Computed values

compound	case	method	remark	result
Σ5 (310)[001] symmetric tilt grain boundary in bcc Fe	-	r2SCAN meta-GGA	not checked against measurements; r2SCAN probably overstates its magnetism	work of separation 3.50 J m-2
Σ3 [1-10] tilt ATGB in fcc Au with (22-1) and (001) terminating planes	-	RPBE	not checked against measurements	work of separation 0.96 J m-2
Σ75 (7-51)[11-2] symmetric tilt grain boundary in CsCl-type RhAl	-	r2SCAN meta-GGA	not checked against measurements	work of separation 2.78 J m-2
the fcc Cu(111) / 6.8 O atoms per nm² / hcp Ru(0001) junction	listed from the bottom up, matched at 13:12 surface cells, strained by up to 1.4%, each crystal's close-packed rows turned from the last one's by 16°	DFT (PBEsol)	the same calculation in r2SCAN missed its lab check; an idealized interface; the parted faces rebuild; a lower structure may exist	work of separation at the weakest cut 1.78 J m-2